{"formula": "Na₃AlOs₂Si₂O₁₂", "sg": "No. 142", "xc": "DFT-r2SCAN", "enthalpy of formation [eV/atom]": -2.2}
{"formula": "Al₄GeC₂", "sg": "No. 63", "xc": "DFT-r2SCAN", "enthalpy of formation [eV/atom]": 0.0}
{"formula": "silica", "sg": "No. 12", "observed": "SiO2 (alpha, P3121): formation enthalpy -910.94 kJ/mol (298 K)", "xc": "r2SCAN+rVV10", "enthalpy of formation [eV/atom]": -3.0}
{"formula": "Co₃Ni₃C", "sg": "No. 164", "xc": "DFT-PBEsol", "enthalpy of formation [eV/atom]": 0.1}
{"formula": "Sc₂FeRu", "sg": "No. 225", "xc": "DFT-r2SCAN", "enthalpy of formation [eV/atom]": -0.3}
{"formula": "LuFeCo", "sg": "Imma", "xc": "DFT-r2SCAN", "enthalpy of formation [eV/atom]": -0.2}
{"formula": "SrMo₂O₅", "sg": "No. 8", "xc": "DFT-r2SCAN", "enthalpy of formation [eV/atom]": -2.4}
{"formula": "Ti₂CuSn", "sg": "No. 139", "xc": "DFT-r2SCAN", "enthalpy of formation [eV/atom]": -0.3}
{"formula": "ScNi₄Si₃", "sg": "No. 123", "xc": "DFT-r2SCAN", "enthalpy of formation [eV/atom]": -0.6}
{"formula": "La6VN", "sg": "P2/c", "xc": "DFT-r2SCAN", "enthalpy of formation [eV/atom]": -0.3}
{"formula": "zinc metasilicate", "sg": "No. 119", "observed": "ZnSiO3 (phase not stated): formation enthalpy -1260 kJ/mol (298 K)", "xc": "DFT-r2SCAN", "enthalpy of formation [eV/atom]": -2.4}
{"formula": "W4Si3", "sg": "P4/nmm", "xc": "DFT-r2SCAN", "enthalpy of formation [eV/atom]": -0.2}
{"formula": "FeCo₃", "sg": "No. 123", "xc": "DFT-r2SCAN", "enthalpy of formation [eV/atom]": -0.1}
{"formula": "CuCoSe₂", "sg": "No. 186", "xc": "r2SCAN+rVV10", "enthalpy of formation [eV/atom]": -0.2}
{"formula": "Ti4MoC3N2", "sg": "P63/mmc", "xc": "DFT-r2SCAN", "enthalpy of formation [eV/atom]": -1.2}
{"formula": "GaSiAsO₅", "sg": "No. 1", "xc": "r2SCAN+rVV10", "enthalpy of formation [eV/atom]": -2.2}